Computed values

Compound, Symmetry, Functional, Result
tetragonal Au3InSb2, I4/mmm, DFT (r2SCAN), colour parameter L* 93; a* 0.00; b* (CIELAB color) 1; C* value in CIELAB color space 1
triclinic InAsSe3S, P1, r2SCAN+rVV10, mean Bader atomic volume of indium 20.3 Å^3; mean Bader atomic volume of arsenic 16.8 Å^3; mean Bader atomic volume of selenium 33.1 Å^3; mean Bader atomic volume of sulfur 30.3 Å^3
Dy5Tc2O12, C2/m, DFT (r2SCAN), electron band mass 20.00 m0
tetragonal TiNbGa6, P4/mmm, DFT (r2SCAN), reflectivity for light of wavelength 450 nm 58 %; reflectivity for light of wavelength 550 nm 53 %; reflectivity for light of wavelength 633 nm 50 %; reflectivity for light of wavelength 650 nm 50 %
tetragonal YPd4Au2, I4/mmm, DFT (r2SCAN), Y 4d PDOS per atom integrated over occupied states 1.7; occupied Y 4d band center relative to the Fermi level -2.99 eV; Pd 4d PDOS per atom integrated over occupied states 9.4; occupied Pd 4d band center relative to the Fermi level -2.53 eV; Au 5d PDOS per atom integrated over occupied states 9.7; occupied Au 5d band center relative to the Fermi level -4.50 eV
monoclinic CaLaAu2, P2_1/m, DFT (r2SCAN), ε1 at 633 nm -6.8; ε2 at 633 nm 11
GaMoO2, P2/c, r2SCAN+U, average volume per atom 13 Å3/atom
tetragonal Hf8Bi, I4/mmm, DFT (r2SCAN), number of electrons outside the atoms per formula unit 0.16